DFT results

crystal  symmetry  case  functional  remark  result
regular Si-Si bond with added H and OH near the interface of SiO2 on Si0.5Ge0.5(001) strained to Si  -  depth in Si₀.₅Ge₀.₅ = 1.6 Å, relative to interface 1  r2SCAN  one site in one model; shallow levels aren't counted; a lower structure may be missing; its depth differs with its charge  stable charge across the gap of Si0.5Ge0.5 0.00 e
zincblende GeSi  -  gallium–oxygen complex (Ga_Si–Oᵢ), an ordered alloy, charge -1, atom: Ga with 4 Ge at 2.39 to 2.42 Å, part of the defect  HSE06 ΔSCF on r²SCAN geometries  such values missed their lab check, which had only other elements; one k-point can split like atoms by about 0.3 eV  core-level Ga 2p binding-energy shift (relative to Ga on Si's site at charge -1) 0.03 eV
Zr at the Rh/β-Si₃N₄ coincidence phase boundary, (111) plane of Rh against (0001) plane of β-Si₃N₄  -  solute coverage 1 atom per 1.56 nm², 25:3 coincidence cell, 30° rotation, Si₃N₄ strained 2% and 2%  PBEsol  not checked against measurements; an idealized interface, with no sites tried inside the Si3N4  segregation energy from a substitutional site in bulk Rh (negative if bound) (most stable site) -1.30 eV
baddeleyite-type HfO₂  -  strontium–vacancy complex (Sr_Hf–V_O), O site in a shell of 3 Hf, mean radius 2.08 Å, charge states +2 and +1 with net moments of 0 μB and 1 μB respectively, the +2 state being metastable  HSE06  may be a broken-symmetry spin state; one charge is never the lowest (negative U); the host itself traps this carrier about as well  transition level above valence band (+2/+1) 0.29 eV; transition level below conduction band (+2/+1) 5.43 eV
amorphous SiO2 of low density  -  reaction Si-O + H2 → Si-H + H-O of one molecule with one Si-O bond, at one 1.63 Å bond picked for a low transition state, with the attacked Si bonded to 4 O, and the leaving O to 2 Si at an angle of 125° to the bond, with the molecule beside it, before it reacts  r²SCAN+rVV10  the glass is a bond-switching model  distance from the attacked Si to the leaving O 1.63 Å; distance from the attacked Si to the molecule's attacking H 3.60 Å; distance from the molecule's attacking H to the transferred H 0.75 Å; distance from the leaving O to the transferred H 3.74 Å
(110)-oriented rock-salt MgO/ZnO superlattice  -  period of 1 + 1 cation planes, relaxed to zero stress, P4/mmm symmetry, axes apc ≤ bpc  LDA  the same calculation in PBEsol on the r2SCAN+rVV10 structure missed its lab check  optical permittivity along a 4.14; optical permittivity along b 4.14; optical permittivity along c 4.15
reactant complex (RC) of the protolysis RuCl₂(CO)₃(g) + HCOOH(g) → Ru(HCOO)Cl(CO)₃(g) + HCl(g)  -  singlet state  ωB97M-V//ωB97X-D3(BJ)  not checked against measurements  enthalpy at 298 K relative to the separated reactants -143.1 kJ/mol
CHf  Fm3̄m  platinum on the carbon site  PBEsol on r²SCAN geometries  not checked against measurements  solution energy (against bulk Pt and diamond) 4.08 eV
aqueous cleavage of the Si-O bond of Si(OH)2-O in the ring Si(OH)2O(SiH2O)2 (a cluster model of strained SiO2) by F⁻ with NH4⁺  -  explicit solvation by 3 extra waters, 1 molar etchant in preassociated form, associative channel  LC-ωPBE-D3(BJ)/SMD//B3LYP-D4  this method missed its lab check  Gibbs energy of the reactant complex relative to the separated reactants (25 °C) 16.8 kJ/mol; Gibbs energy of the first transition state relative to the separated reactants (Si-F forms, 25 °C) 38.8 kJ/mol; Gibbs energy of the intermediate relative to the separated reactants (adduct, 25 °C) 23.7 kJ/mol; Gibbs energy of the second transition state relative to the separated reactants (Si-O breaks, 25 °C) 54.0 kJ/mol; Gibbs energy of the product complex relative to the separated reactants (25 °C) 19.4 kJ/mol
reaction NiCp(NO)* → Ni(NO)* + (Cp)* on Si-terminated NiSi2(111) precovered with 15.6 Si per nm²  -  periodic surface cell of 1.15 square nanometres  rev-vdW-DF2  this method missed its lab check on clean surfaces' barriers; the surface itself rearranges; the clean surface was searched harder than the layer; only an estimate, as no saddle converged  energy of the transition state less that on the clean surface, both relative to the gas 0.98 eV
Sb-substituted rutile GeO₂ (P42/mnm) ([Sb] = 1.5×10²¹ cm⁻³, 4.17% of Ge sites)  -  without spin-orbit coupling, periodic arrangement of neutral dopant atoms, undoped bulk r2SCAN cell dimensions  r2SCAN  the same calculation in HSE06 missed its lab check  theoretical change in the band gap on doping (between the host-like band edges) -0.046 eV
Mo₃Si  Pm3̄n  silver diffusion by exchange with a vacancy, occupying the Mo lattice site, associated with a missing Mo atom  RPBE on r²SCAN geometries  not checked against measurements; an upper bound; activation energies built on it missed their lab check  migration barrier (along [010]) 3.16 eV; upper bound on the migration barrier (in all three dimensions) 3.46 eV; top of the highest hop in which the guest moves (above the lowest guest-vacancy pair) 1.75 eV
HfO₂/Si(001) interface  -  Si dangling bond (backed by two Si and one O) with B in place of the Si (charge 0; 0.9 Å into the Si from the interface; nearest its centre are B at 0.0 Å, O at 1.4 Å and Si at 2.1 Å) in a stack  PBEsol on HSE06 geometries  atoms' shifts narrowly missed their lab check; one small model of the interface  initial-state O 1s binding-energy shift caused by the defect (one atom 3.8 Å from the defect's centre) 0.01 eV; initial-state Si 2p binding-energy shift caused by the defect (mean over 3 atoms 3.9 Å from the defect's centre, the lower in value of 2 sorts there) -0.03 eV; initial-state Si 2p binding-energy shift caused by the defect (one atom 3.9 Å from the defect's centre, the higher in value of 2 sorts there) 0.06 eV; initial-state O 1s binding-energy shift caused by the defect (one atom 3.9 Å from the defect's centre) -0.02 eV; initial-state O 1s binding-energy shift caused by the defect (one atom 4.0 Å from the defect's centre) -0.01 eV
(0001) surface of β-Si₃N₄ bearing 6.0 NH₂ and 6.0 NH per square nanometer  -  band of the Si-N stretch of NH2 bonded to Si (3 modes per cell) at the reacting site before the step N-H* + Hf(OMe)4 → N-Hf(OMe)3* + MeOH, slab model with a cell area of 1.5 nm²  r²SCAN+rVV10  not checked against measurements  infrared intensity (per cell, field normal to the surface) 65 km/mol
hydroxylated monoclinic ZrO₂(1̄11) surface (4.5 bridging OH/nm²)  -  surface Zr atom (bonded to 6 O, and to S of the adsorbate; 1.6 Å below the adsorbate-free surface's top heavy atom) beside intact adsorbed H2S, at a coverage of 0.75/nm²  HSE06 ΔSCF on r²SCAN+rVV10 geometries  its lab check passed, but had no case like this; its calibration, in a metal, may not carry over; at best metastable, as a reacted form is lower; less sure for a transition metal in a compound  core-level Zr 3d5/2 binding energy (from the vacuum level of the adsorbate-free surface, calibrated to one measured line) 185.87 eV
otherwise H-terminated Si(110)  -  band of the Si-H stretch of SiH bonded to Ge and two Si (one mode per cell) at the reacting site after the step B2H6(g) → BH3* + BH3(g) (at two bonded surface atoms (bare Ge and bare Ge)), slab model with a cell area of 1.3 nm²  r²SCAN+rVV10  the product may have lower forms  mean length of the stretching bonds 1.494 Å; Cartesian force constant between the bond's two atoms (along the bond) 15.9 eV/Å²